{"compound": "the gas-phase dissociation Nb(OH) → Nb + OH", "method": "r²SCAN-D4//ωB97X-D3(BJ)", "remark": "not checked against measurements", "dissociation energy at 0 K [eV]": 4.64}
{"compound": "the gas-phase dissociative electron attachment e⁻ + MnO3Cl → MnO3⁻ + Cl", "method": "PBE0-D3(BJ)//ωB97X-D3(BJ)", "remark": "not checked against measurements; the double hybrid and the other functionals disagree", "thermochemical onset at 0 K [eV]": -1.16}
{"compound": "*CH3CHC → *CH2CHC + *H over Mo(110)", "method": "optB88-vdW//rev-vdW-DF2", "remark": "the same calculation in rev-vdW-DF2 missed its lab check", "activation energy from the adsorbed reactant [eV]": 0.42}
{"compound": "CH3CN/TiN(100) with mixed N/Ti termination", "method": "r²SCAN+rVV10//rev-vdW-DF2", "remark": "the same calculation in rev-vdW-DF2 missed its lab check on binding energies", "adsorption Gibbs free energy ΔG_ads(T, p) at T = 200 °C and p = 10 Pa, harmonic approximation [eV]": 0.36, "adsorption Gibbs free energy ΔG_ads(T, p) at T = 300 °C and p = 10 Pa, harmonic approximation [eV]": 0.58, "adsorption Gibbs free energy ΔG_ads(T, p) at T = 400 °C and p = 10 Pa, harmonic approximation [eV]": 0.79}
{"compound": "reaction Ni(iPr-dad)2(g) + Al(CH3CH(CH2)CH3)3(g) → NiAl(s) + 8 CH3CCH(g) + 4 HCN(g) + 23/2 H2(g)", "system": "iPr-dad: 1,4-diisopropyl-1,4-diazabutadiene", "method": "r²SCAN+rVV10//rev-vdW-DF2", "remark": "this method missed its lab check, putting depositions too far uphill", "ΔE_elec of reaction [eV]": 28.83, "Gibbs reaction energy at 200 °C, all gases at 1 bar each [eV]": 9.89, "Gibbs reaction energy at 300 °C, all gases at 1 bar each [eV]": 6.66, "Gibbs reaction energy at 400 °C, all gases at 1 bar each [eV]": 3.41}
{"compound": "dehydrated amorphous SiO2 with strained, exposed Si sites and 1.4 free OH/nm²", "system": "C atom (bonded to 2 N, and to Si of the surface) of intact adsorbed 1,3-dimethylimidazol-2-ylidene, coverage 0.69 per nm²", "method": "HSE06 ΔSCF on r²SCAN+rVV10 geometries", "remark": "not checked against measurements; one small patch, and a learned potential made the glass; the surface is metastable, as it has a lower form", "core-level C 1s binding-energy shift (relative to C bonded to 2 N in gaseous IMe) [eV]": 2.34}
{"compound": "gas-phase reaction Cu2Cl2 → 2 CuCl", "method": "RPBE//PBE0-D3(BJ)", "remark": "not checked against measurements", "dissociation enthalpy ΔH_diss at 298 K [kJ mol⁻¹]": 161.5}
{"compound": "a-SiC:H with 42 at.% H (modeled as Si40C44H60)", "system": "one He atom, at one cell's lowest site, centred 2.37 Å from the nearest atom of the undisturbed glass, closest contact He to H 2.40 Å, at rest", "method": "r²SCAN+rVV10", "remark": "the glass is a bond-switching model", "highest harmonic eigenfrequency of the guest with the glass immobilised [cm^-1]": 160}
{"compound": "O2 adsorbed on the Ru(0001) surface with 1.9 preadsorbed EtCp ligands per nm²", "system": "1.59 nm² cell", "method": "rev-vdW-DF2", "remark": "an adsorbed state may be short-lived", "closest O(ads)–Ru(surf) contact [Å]": 1.98, "d(O–O) in the adsorbate [Å]": 1.50}
{"compound": "amorphous Al2O3 surface with an OH density of 7.2 nm⁻²", "system": "reaction [C6H13S]* + MoO2Cl2 → Cl* + [C6H13S]MoO2Cl at a full inhibitor layer of hexanethiol (bound by HexSH + OH* → C6H13S* + H2O; 4.5 per nm²), 1.11 nm² cell", "method": "r²SCAN+rVV10", "remark": "not checked against measurements; one patch of a glass that a learned potential made; the slab has a lower form", "energy of the adsorbed products relative to the separated reactants [eV]": -0.46}
{"compound": "gaseous nitrogen trifluoride (NF3)", "system": "F atom (bonded to N; one of 3 alike), isolated molecule", "method": "r²SCAN on r²SCAN+rVV10 geometries", "Bader effective charge of fluorine in the ground state [e]": -0.30, "net Bader charge of the core-ionized fluorine atom, core-hole charge included [e]": 0.23}
{"compound": "bare Mo(110) vs. amorphous Si3N4, NH2 and NH densities 4.3 and 4.3 nm⁻²", "system": "initial uptake of MoCl5 after the inhibitor acetylacetone (enol) (100 Pa; a full layer wherever it stays), precursor at 10 Pa", "method": "transition-state theory on r²SCAN+rVV10 (no better than guessing on published processes)", "remark": "this method missed its lab check on sticking probabilities; first steps on ideal surfaces, not a film's selectivity; one patch of a glass that a learned potential made; the slab has a lower form; this approach missed its lab check on selectivity; uptake on Mo(110) is rough; uptake on Si3N4 may be too high", "lg of the substrate-to-substrate uptake rate ratio, Mo(110) divided by Si3N4, T = 250 °C": 0.0}
{"compound": "clean TiSi2(001) with the C54 structure", "system": "reaction HfCl4 → HfCl3* + Cl* at a full inhibitor layer of 3-hexyne (bound by hexyne → C6H9* + H*; 2.6 per nm²), 1.57 nm² cell", "method": "rev-vdW-DF2//r²SCAN+rVV10", "remark": "not checked against measurements; an unconfirmed saddle; other bonds change too; the slab has a lower form", "transition-state energy relative to the separated reactants [eV]": 0.87, "barrier height measured from the adsorbed state [eV]": 1.24, "increase in TS energy caused by the inhibitor, relative to the uninhibited surface, each at its best site [eV]": 4.09}
{"compound": "hydroxylated monoclinic HfO2(-111), with 2.3 terminal OH and 2.3 bridging OH per nm²", "system": "band of the Hf-O stretch of OH bonded to two Hf (mixed with the skeletal bend at Hf bonded to two Cl and four O; one mode per cell) at the reacting site after the step O-HfCl3* + H2O → O-HfCl2(OH)* + HCl (earlier: HfCl4 binds at O-H and loses Cl as HCl), 1.3 nm² cell", "method": "r²SCAN+rVV10", "remark": "the product may have lower forms; less sure, as it couples to atoms that were held", "participation of the named motion in the band [%]": 44}
{"compound": "gas-phase dissociative ionization e⁻ + ZnEt(SMe) → Zn(SMe) + C2H5⁺ + 2 e⁻", "method": "B2GP-PLYP-D3(BJ)//ωB97X-D3(BJ)", "remark": "not checked against measurements", "thermochemical onset at 0 K [eV]": 10.86}
{"compound": "the gas-phase dissociative ionization e⁻ + GaMe2(CF3) → GaMe(CF3) + CH3⁺ + 2 e⁻", "method": "B2GP-PLYP-D3(BJ)//ωB97X-D3(BJ)", "remark": "not checked against measurements", "thermochemical onset at 0 K [eV]": 13.00}
{"compound": "gas-phase reaction AlH3(NEtMe2) → AlH(NEtMe2) + H2", "method": "transition-state theory on PBE0-D3(BJ)", "remark": "not checked against measurements", "lg(k∞/s⁻¹) at T = 200 °C": -15.0, "lg(k∞/s⁻¹) at T = 300 °C": -10.0, "lg(k∞/s⁻¹) at T = 400 °C": -6.5}
{"compound": "Si0.5Ge0.5(100)-(2×1) slab with every dimer atom bonded to a single Cl", "system": "etch step (*Si)2(*SiCl)GeCl + HCl(g) → (*Si)2GeCl2 + *SiHCl (HCl breaking the Ge-Si dimer bond), at a site where one Ge atom starts bonded to Cl at 2.16, Si at 2.40, Si at 2.41, Si at 2.46 Å, 1.22 nm² cell", "method": "r²SCAN+rVV10", "remark": "this method missed its lab check on barriers; one random arrangement of the alloy", "barrier height measured from the adsorbed state [eV]": 1.67, "transition-state energy relative to the separated reactants [eV]": 1.50, "reverse activation energy [eV]": 1.34, "overall energy barrier (largest energy rise from any state to any later state) [eV]": 1.67}
{"compound": "substitutional Ru on the W site in freestanding 2H-WSe2 monolayer", "method": "rev-vdW-DF2", "remark": "such values missed their lab check", "transition level ε(2+/1+) measured from the VBM [eV]": -0.34, "transition level ε(2+/1+) measured down from the CBM [eV]": 1.94, "vacuum-aligned ε(+2/+1) [eV]": -5.65, "transition level ε(1+/0) measured from the VBM [eV]": 0.42, "transition level ε(1+/0) measured down from the CBM [eV]": 1.18, "vacuum-aligned ε(+1/0) [eV]": -4.90}
{"compound": "low-density amorphous structure of InGaZnO4 at 5.53 grams per cubic centimetre", "system": "In atom (bonded to 4 O at 2.05 to 2.11 Å), defect-free, quenched sample 3", "method": "r²SCAN with semicore states", "remark": "such values missed their lab check, which had only other elements; a learned potential made the glass", "¹¹⁵In nuclear quadrupole coupling constant (C_Q) [MHz]": -155}
{"compound": "CH3NH2 adsorbed on Al-terminated θ-CuAl2(001)", "method": "detailed balance with unit sticking on rev-vdW-DF2", "remark": "this method missed its lab check on binding energies", "log10 of the desorption rate constant in s⁻¹ at 200 °C": 5.5, "log10 of the desorption rate constant in s⁻¹ at 300 °C": 7.4, "log10 of the desorption rate constant in s⁻¹ at 400 °C": 8.7}
{"compound": "additional rhodium atom in the amorphous InGaZnO4 matrix", "system": "Fermi level at mid-gap", "method": "r2SCAN meta-GGA", "remark": "not checked against measurements; a learned potential made the glass", "energetically favoured charge state [e]": 3}
{"compound": "monoclinic ZrO2", "system": "mercury replacing zirconium, net spin 0 μB at charge 0 and 1 μB at charge -1, in a metastable form at charge 0", "method": "HISS", "remark": "a lower electronic state was found; one charge is never the lowest (negative U); such values missed their lab check", "lattice relaxation energy in charge state 0, starting from the relaxed structure of charge state -1 [eV]": 1.86, "Huang-Rhys parameter for charge state 0, from the relaxed geometry of charge state -1": 52, "accepting-mode phonon energy ħΩ for charge state 0, along the 0/-1 configuration coordinate [meV]": 32, "lattice relaxation energy in charge state -1, starting from the relaxed structure of charge state 0 [eV]": 1.43, "Huang-Rhys parameter for charge state -1, from the relaxed geometry of charge state 0": 57, "accepting-mode phonon energy ħΩ for charge state -1, along the 0/-1 configuration coordinate [meV]": 22}
{"compound": "Cl in place of one Si atom in the top plane of the Si/Ti-terminated Ti5Si3(0001) surface", "method": "rev-vdW-DF2", "remark": "this method missed its lab check on pure metals; metastable, as the impurity lies lower away from the site", "substitution energy of Cl for Si (Cl referenced to gas-phase HCl minus ½ H2, Si to solid Si) [eV]": -0.61, "segregation energy relative to the equivalent site 5.1 Å below the surface (negative if this site is favored) [eV]": -2.61}
{"compound": "clean (110) surface of tungsten", "system": "Mo(CO)6 adsorbed on a full inhibitor layer of pyrrole (bound by pyrrole → C4H4N* + ½ H2; 4.7 per nm²), less one molecule per cell,, 1.48 nm² cell, gas at 10 Pa", "method": "transition-state theory on r²SCAN+rVV10", "remark": "not checked against measurements; with estimated vibrations", "log10 of the equilibrium fractional coverage of the molecular (non-dissociated) precursor state at 250 °C, ignoring its reactions": -6.1}
{"compound": "adsorbed-state dissociation Al(N(CH3)2)(C2H5)* → Al(C2H5)* + N(CH3)2* on Al3Sc(111) terminated by both Al and Sc", "method": "rev-vdW-DF2", "remark": "this method puts whole depositions too far uphill", "reaction energy relative to isolated adsorbed species, without coadsorbate interactions [eV]": 0.38}
{"compound": "SiIOC(CH3)(CHC(CH3)(O))(a) → acac(a) + SiI(a) on NiSi (111) with Ni/Si termination", "system": "acac: acetylacetonate", "method": "harmonic transition-state theory on optB88-vdW//rev-vdW-DF2", "remark": "the same calculation in rev-vdW-DF2 missed its lab check on barriers; the barrier may be too low, as DFT didn't follow the whole path", "log10 of the forward rate coefficient in s⁻¹ at 200 °C": 8.0, "log10 of the forward rate coefficient in s⁻¹ at 300 °C": 9.1, "log10 of the forward rate coefficient in s⁻¹ at 400 °C": 9.9, "log10 of the reverse rate constant in s⁻¹ at 300 °C, per site at unit coverages": 3.6}
{"compound": "wurtzite Ga0.75Sc0.25N with Y on 4.17% of the cation sites", "system": "stress-free, one quasi-random Ga34Sc12Y2N48 cell", "method": "r²SCAN+rVV10", "mean Z*_⊥(Ga), perpendicular to c [e]": 2.70, "average Born effective charge of Ga along the c axis [e]": 2.78, "mean Z*_⊥(Sc), perpendicular to c [e]": 3.04, "average Born effective charge of Sc along the c axis [e]": 3.32, "mean Z*_⊥(Y), perpendicular to c [e]": 3.26, "average Born effective charge of Y along the c axis [e]": 3.49}
{"compound": "the gas-phase dissociation HfOBr2 → HfBr2 + O", "method": "ωB97M-V//ωB97X-D3(BJ)", "remark": "not checked against measurements; spin-contaminated", "dissociation energy at 0 K [eV]": 7.16}
{"compound": "Sc–N bond cleavage in Sc(OH)2(H2O)-NHSc(OH)2(H2O) (a cluster model of ScN) by HF2⁻ in aqueous solution", "system": "3 further explicit waters, etchant at 1 mol/L, a path on which the metal first binds the new group", "method": "ωB97M-V/SMD//B3LYP-D4", "remark": "this method missed its lab check; includes the metal's uptake of water; the metal may hold too few waters; forms with a further bridge, which can be much lower, were left out", "electronic energy of the post-reaction complex with respect to the separated reactants [kJ mol⁻¹]": -264.0}
{"compound": "Si(100)-(2×1) passivated with one F per dimer atom (two per dimer)", "system": "etch step (*Ge)SiF3 → *GeF + SiF2(g) (SiF2 leaving; once the site has reacted with 2 F2; Ge in place of two of the site's Si neighbours), 1.18 nm² cell", "method": "HSE06-D3(BJ)//r²SCAN+rVV10 with a CCSD(T) cluster correction", "remark": "r2SCAN+rVV10 missed its lab check on barriers; other bonds change too; the products lie above the transition state; the saddle covers only part of the step", "overall barrier including desorption (largest rise from any state to a later one) [eV]": 3.34}
{"compound": "neutral Se atom interacting with a neutral Re atom in vacuum", "system": "lowest electronic state found, the interaction energy over the bare nuclei's repulsion", "method": "scalar-relativistic r²SCAN", "remark": "not checked against measurements; lacks spin-orbit coupling, which matters here", "interatomic screening function at 1 Å separation": 0.00541, "interatomic screening function at 1.1 Å separation": 0.00376, "interatomic screening function at 1.2 Å separation": 0.00260, "interatomic screening function at 1.3 Å separation": 0.00177, "interatomic screening function at 1.4 Å separation": 0.00115, "interatomic screening function at 1.5 Å separation": 0.000710}